compound  symmetry  case  theory  result
Pt1 Ru4  Immm  -  r2SCAN  DOS within ~0.2 eV of EF 0.813 states/eV per atom
C24H18NPS  P-1  at 2 GPa  MS-PBEl  electron band mass 3.49 m_0
Bi1 Br6 Cd1 Rb1  P312  -  HSE06  atomic volume 39.7 Å³ per atom
As2 Cd1 Rb2 Zn1  P-4m2  -  PBEsol+D3(BJ)  DOS within ~0.2 eV of EF 0.060 states/eV per atom
Ga1 O2 Sb1 Se1  P4mm  -  HSE06  computed electronic band gap 1.59 eV
Ba2 Bi1 Nb1 O6  C2/m  -  OFR2  atomic volume 15.5 Å³ per atom
Fe2 Nb1 S9 Sr3  P-3m1  -  PBEsol+SOC  DOS within ~0.4 eV of EF 0.570 states/eV per atom; maximum local spin moment 2.507 μ_B; largest magnitude of the atomic orbital moment μL 0.062 μ_B
Cd4 O1 S3  Pmn2_1  uniaxial [100] strain of +3%, laterally clamped  r2SCAN  hole effective mass (harmonic mean over directions) 0.414 m_0; σ (uniaxial, tension positive) 2.691 GPa